Computed values

4H-carborundum (No. 186), F-on-C substitution next to a vanadium-on-Si substitution, 4H polytype, charge +3, spin 1/2, on the quasi-cubic site of C and the quasi-cubic site of Si, about C1 symmetry, nucleus: F with 1 Si at 1.82 Å, part of the defect, 2.82 Å from the atom with the most spin
functional: PBEsol on HSE06 geometries
remark: rough, as it's sensitive to the k-mesh; in a test radical the isotropic part was over 25% off the all-electron value
a_iso(¹⁹F): 90.7 MHz
anisotropic ¹⁹F hyperfine constant b (A∥ = a + 2b): 0.65 MHz

alpha-quartz silicon(IV) oxide (No. 154), F-on-O substitution next to a Hf-on-Si substitution (F_O–Hf_Si), charge 0, spin 1/2, about C1 symmetry, nucleus: F with 1 Hf at 1.99 Å and 1 Si at 2.18 Å, part of the defect, 2.18 Å from the atom with the most spin
functional: HSE06 hybrid DFT
remark: this charge is never the stable one; in a test radical the isotropic part was over 25% off the all-electron value
a_iso(¹⁹F): 527 MHz
anisotropic ¹⁹F hyperfine constant b (A∥ = a + 2b): 203 MHz